Calculated properties

3R-MoSe2 (space group R3m), +1.5% uniaxial strain along [1-100], other dimensions held
functional: HSE06+D3
minimum optical phonon frequency ω_min at the Γ point (imaginary modes negative): 176.1 1/cm